Simulation summary

Formula & System & Method & Remark & Zn 2p core-level shift (CLS) from the mean Zn binding energy in the pristine film [eV] \\
\hline
amorphous InZnO_x (In/Zn = 1/2) & Zn atom (neighbours O at 1.87, 1.90, 2.02 and 2.23 Å; nearest metal Zn at 2.86 Å; 2.55 Å from the defect) at an O vacancy (charge +2; the missing O was bonded to 1 In and 3 Zn; nearest metals Zn at 1.8 Å, In at 2.5 Å, Zn at 2.5 Å, Zn at 2.6 Å and In at 3.3 Å) & HSE06 ΔSCF on r2SCAN geometries & not checked against measurements; a learned potential made the glass; includes a lasting rearrangement of the glass; without the cell's charged background, about 0.2 eV higher per unit of positive charge & 0.36 \\
a-InGaZnO₄ model prepared by cooling at 3 K/ps & Zn atom (neighbours O at 1.90, 1.94, 1.98 and 2.06 Å; nearest metal Ga at 2.74 Å; 2.34 Å from the defect) at interstitial H (charge +1; as a hydroxyl; nearest metals Zn at 2.3 Å, Zn at 2.4 Å, Zn at 2.5 Å, Ga at 2.6 Å and In at 2.9 Å) & HSE06 ΔSCF on r2SCAN geometries & not checked against measurements; a learned potential made the glass; includes a lasting rearrangement of the glass; without the cell's charged background, about 0.2 eV higher per unit of positive charge & 0.42 \\